Calculated properties

Formula  Symmetry  Case  Theory  Remark  Result  experimental value
Sn$_2$Zr$_2$SSe$_7$  No. 8  -  optB88-vdW  doubtful  electronic DOS in a window of about ±0.4 eV centered on the Fermi energy 0.253 states/eV per atom  -
PdCo$_3$GeSi$_3$  No. 6  -  PBEsol  -  formation energy from the elements -0.54 eV atom⁻¹  -
CoB (cobalt monoboride)  No. 62  -1.2% uniaxial strain along [010]  PBE  doubtful  electronic DOS in a window of about ±0.2 eV centered on the Fermi energy 0.242 states/eV per atom  -
Ti$_2$Ni$_3$PtSi$_2$  No. 6  -  r²SCAN  doubtful: it includes the strain energy of another functional's geometry  formation energy from the elements -0.65 eV atom⁻¹  -
As$_2$S$_3$ (arsenious sulfide)  -  free-standing 2D crystal  PBEsol  -  conduction band minimum below the vacuum level 4.47 eV  -
AlGa$_5$P$_5$Sb  No. 156  -  vdW-DF  doubtful: it includes the strain energy of another functional's geometry  formation energy from the elements -0.34 eV atom⁻¹  -
NiNa$_3$KO$_3$  No. 9  -  PBE+U  -  net spin moment 0.25 μB per atom  -
Sn$_7$Ni$_2$Os  No. 42  -  PBE  -  average volume per atom 21.0 Å^3/atom  -
Ag3Zn3Ge2  Pmm2  +2.4% biaxial strain in the (001) plane, other dimensions held  PET-OMAD-S (machine-learned potential)  -  total energy per atom referenced to zero strain 10.11 meV/atom; mean biaxial stress (tension positive) 3.906 GPa  -
NiBr$_2$ (nickelous bromide)  -  free-standing 2D crystal, +2% uniaxial strain in its plane, at right angles to a shortest lattice vector, other dimensions held  PBEsol  -  net spin moment 0.67 μB per atom  -
HfVS4  -  sheet, +4% biaxial strain in its plane  RPBE  -  E$_{vac}$ − E$_F$ 6.18 eV  -
MnFeNaO$_4$  No. 74  +0.75% uniaxial strain along [001]  PBE  -  net spin moment 0.26 μB per atom  -
AlAgPtCo  No. 216  -  r²SCAN  doubtful  net spin moment 0.42 μB per atom  -
Zn$_2$CaSb$_2$  No. 164  -  PBE  -  electronic DOS in a window of about ±0.2 eV centered on the Fermi energy 0.032 states/eV per atom  -
MoWO$_6$  No. 85  -  PBE  -  average volume per atom 14.3 Å^3/atom  -
PtRu$_3$  No. 221  on the lattice of Fe3Pt  MACE-MPA-0 (machine-learned potential)  -  G$_{VRH}$ 242.3 GPa; isotropic Young's modulus in the Voigt–Reuss–Hill (VRH) scheme 629.1 GPa; C$_{11}$ 746.2 GPa; C$_{12}$ 406.3 GPa; C$_{44}$ 307.3 GPa; VRH Poisson's ratio 0.298  -
Sn2ZnO3  Cmm2  -  SevenNet-l3i5+D3(BJ) (machine-learned potential)  without LO-TO splitting  maximum zone-center phonon frequency (no LO-TO splitting) 564 cm-1  -
WS$_2$ (tungsten(IV) sulfide)  No. 205  at 3 GPa  PBEsol  doubtful: it includes the strain energy of another functional's geometry  enthalpy difference with respect to the R3m structure 660.3 meV/atom  -
ZnMg$_2$O$_3$  No. 164  +2.4% biaxial strain in the (0001) plane  MACE-MPA-0 (machine-learned potential)  -  average volume per atom 10.2 Å^3/atom  -
α-SnO  P4/nmm  -  LDA  -  formation energy from the elements -1.51 eV atom⁻¹  formation enthalpy -68.4 kcal/mol (single crystal, 298 K)
AlZnCuP$_2$  No. 47  -  LDA  -  average volume per atom 16.9 Å^3/atom  -
CoTiGe  No. 189  +0.75% biaxial strain in the (0001) plane  PBE  -  out-of-plane strain ε$_⊥$ for the (0001) orientation -0.884 %  -
ReSeTe  P-6m2  -  rev-vdW-DF2  -  formation energy from the elements 0.09 eV atom⁻¹  -
ZnHgMg$_2$Se$_4$  No. 99  -  PBEsol  -  electronic DOS in a window of about ±0.2 eV centered on the Fermi energy 0.114 states/eV per atom  -
Ge$_2$BiSbS$_5$  No. 160  +1.5% uniaxial strain along [1-100]  rev-vdW-DF2  -  total energy per atom referenced to zero strain 0.888 meV/atom; uniaxial stress σ (positive in tension) 0.864 GPa  -
Ti6InAlC2  P4/mmm  +2.25% shear strain between [001] and [100]  PET-OMAD-S (machine-learned potential)  -  total energy per atom referenced to zero strain 1.595 meV/atom; shear stress 1.598 GPa  -
Ge2As2Te5  P-3m1  +1.2% biaxial strain in the (0001) plane  LDA  -  average volume per atom 26.2 Å^3/atom  -
Mo3Pt  Pm-3m  -  PBEsol  doubtful  average Fermi velocity 6.051 10⁵ m/s  -
L12 Ni$_3$Pt  No. 221  -  LDA  doubtful  average Fermi velocity 2.202 10⁵ m/s  -
RhCo  R-3m  -  PBE  -  formation energy from the elements 0.07 eV atom⁻¹  -
Ta3Zr2NbN3  Cm  +0.5% biaxial strain in the (001) plane  PET-OMat-S (machine-learned potential)  -  total energy per atom referenced to zero strain 0.818 meV/atom; mean biaxial stress (tension positive) 1.837 GPa  -
VLuS$_4$  No. 141  -2% uniaxial strain along [110]  PBEsol  -  hole effective mass (harmonic mean over directions) 1.043 mₑ; total energy per atom referenced to zero strain 0.689 meV/atom; uniaxial stress σ (positive in tension) -0.473 GPa  -